Formula	Space group	System	Functional	Net moment [μB per atom]
ZrTiCr2Fe2	Amm2	-2% biaxial strain in the (010) plane	DFT (PBE)	0.3